{"compound": "(110)-oriented Sc4CoCu3 surface", "space_group": "P4/mmm", "system": "slab thickness = 4.5 Å", "method": "HISS", "net magnetic moment μ [Bohr magnetons per atom]": 0.00}
{"compound": "wolframite-type ScTaO4", "space_group": "P2/c", "system": "Cr substituting for Sc, 1 in 4", "method": "r2SCAN+rVV10", "ΔE_sub [eV]": 4.09}
{"compound": "V2CrS6", "space_group": "C2/m", "method": "rVV10", "calculated bandgap [eV]": 0.00}
{"compound": "Na2SrCoO4", "space_group": "I-4", "system": "(100) surface, 8.5 Å film", "method": "r²SCAN", "largest local magnetic moment (spin contribution) [μ_B]": 2.039}